Simulation summary

Q: What does transition-state theory on r2SCAN+rVV10 give for tetrakis(dimethylamido)hafnium adsorbed on a full inhibitor layer of ethanol (bound by EtOH → C2H5O* + ½ H2; 6.7 per nm²) on clean (100)-oriented TiN surface (1.78 nm² cell, gas at 10 Pa) (remark: not checked against measurements; with estimated vibrations)?
A: The log10 of the equilibrium fractional coverage of the molecular (non-dissociated) precursor state at 250 °C, ignoring its reactions is -10.6.

Task: estimate the rev-vdW-DF2 result for an Al₃Ti(112) slab (I4/mmm) (axes: 3.8 × 3.8 × 8.6 Å) (remark: not checked against measurements).
Answer: electron work function 4.33 eV

Task: estimate the r2SCAN on HSE06 geometries result for a Si_C center in 4H-SiC (4H polytype, charge +1, spin 1/2, on the quasi-cubic site of C, about C1 symmetry, nucleus: Si with 4 Si at 2.16 to 2.22 Å, part of the defect and with the most spin).
Answer: net spin within the atom's Voronoi cell 0.225 electrons

Task: estimate the transition-state theory on ωB97M(2)//PBE0-D3(BJ) result for the gas-phase reaction Ge(NEt2)4 + HF → GeF(NEt2)3 + HNEt2 (remark: not checked against measurements; the reactants first form a complex; the barrier from the reactants' complex may be much higher).
Answer: log10 of the rate per molecule in s⁻¹ at a co-reactant partial pressure of 100 Pa and 200 °C 1.5, log10 of the rate per molecule in s⁻¹ at a co-reactant partial pressure of 100 Pa and 300 °C 1.5 and log10 of the rate per molecule in s⁻¹ at a co-reactant partial pressure of 100 Pa and 400 °C 1.6

Task: estimate the RPBE//rev-vdW-DF2 result for the reaction Ti(N(CH3)2)2Cl2(g) + 2 SiH3CH3(g) → TiSi2(s) + 2 CH3NCH2(g) + 2 H2(g) + 2 CH4(g) + 2 HCl(g) (remark: this method missed its lab check, putting depositions too far uphill).
Answer: reaction energy (electronic) 3.38 eV, free energy of reaction, ΔG_r, at 200 °C and a partial pressure of 1 bar for each gas 0.22 eV, free energy of reaction, ΔG_r, at 300 °C and a partial pressure of 1 bar for each gas -0.37 eV and free energy of reaction, ΔG_r, at 400 °C and a partial pressure of 1 bar for each gas -0.97 eV

Task: estimate the ωB97M-V//ωB97X-D3(BJ) result for gaseous Ru(EtCp) (name: (ethylcyclopentadienyl)ruthenium) (remark: not checked against measurements; a ground state's spin is unsure).
Answer: adiabatic electron affinity 0.38 eV and E(neutral) − E(anion) at the anion's equilibrium geometry 0.35 eV

Task: estimate the HSE06 hybrid DFT result for H on F's site in CaF2 (Fm-3m) (remark: the host's gap may be too narrow).
Answer: charge-state transition level (2+/0) referenced to the VBM 4.65 eV and charge-state transition level (2+/0) under the CBM 4.79 eV

Task: estimate the transition-state theory with Eckart tunneling on CCSD(T)//ωB97X-D3(BJ) result for the homogeneous gas-phase silylation step AlH(CH₃)₂ + Si₂H₆ → Al(SiH₃)(CH₃)₂ + SiH₄ (remark: not checked against measurements).
Answer: log10(k_∞/cm³ molecule⁻¹ s⁻¹) at 100 °C -25.2, log10(k_∞/cm³ molecule⁻¹ s⁻¹) at 200 °C -22.9, log10(k_∞/cm³ molecule⁻¹ s⁻¹) at 300 °C -21.4 and log10(k_∞/cm³ molecule⁻¹ s⁻¹) at 400 °C -20.3

Task: estimate the transition-state theory on r2SCAN+rVV10 result for the reaction [C5H9O2]* + MoCl5 → Cl* + [C5H9O2]MoCl4 at a full inhibitor layer of pivalic acid (bound by tBuCOOH + OH* → C5H9O2* + H2O; 2.8 per nm²) on OH-terminated amorphous SiO₂ (4.1 OH nm⁻²) (1.45 nm² cell, gas at 10 Pa) (remark: not checked against measurements; an unconfirmed saddle; one patch of a glass that a learned potential made; the slab has a lower form; with estimated vibrations).
Answer: Arrhenius activation energy of the reaction from the adsorbed state at 400 °C 1.11 eV, lg(A/s⁻¹) for the forward reaction of the adsorbed reactant, T = 400 °C 13.2, log10(k/s⁻¹) from the adsorbed state at 400 °C 4.9, log10 of the rate constant of the reverse reaction in s⁻¹ at 400 °C 5.7 and log10 of the reactive uptake coefficient at 400 °C -6.2

Q: What does rev-vdW-DF2//r2SCAN+rVV10 give for the reaction [C6H5N]H* + MoCl5 → [C6H5N]MoCl4* + HCl at a full inhibitor layer of aniline (bound by aniline → C6H6N* + ½ H2; 2.6 per nm²) on Mo(110) (clean surface) (1.54 nm² cell) (remark: not checked against measurements; the adsorbed precursor is ionized, so this holds only at about one per cell)?
A: The activation barrier from the adsorbed state is 1.50 eV.

Task: estimate the r2SCAN ΔSCF on r2SCAN+rVV10 geometries result for a surface Si atom (bonded to 3 Co and 3 Si, and to 2 C of the adsorbate; 0.2 Å below the adsorbate-free surface's top heavy atom; one of 3 alike) beside intact adsorbed benzene on clean Si-Co-Si trilayer-terminated CoSi₂(111) (coverage 0.91 per nm²) (remark: its lab check passed, but had no case like this).
Answer: binding energy of the Si 2p3/2 photoemission line (zero at the Fermi level, calibrated using one measured line) 99.55 eV, Si 2p3/2 relative binding energy (substrate line set to zero) 0.16 eV, initial-state part of BE(Si 2p3/2) − BE(substrate Si 2p3/2) 0.15 eV and Si 2p3/2 XPS shift due to final-state effects, measured from the substrate's own peak 0.01 eV

Q: What does r2SCAN + Boltzmann transport give for MgCu₄In (F4̄3m) (remark: this method missed its lab check)?
A: The ρ_ph(295 K) is 8.82 μΩ·cm, the ρ_ph(373 K) is 11.3 μΩ·cm and the ρ_ph(673 K) is 20.3 μΩ·cm.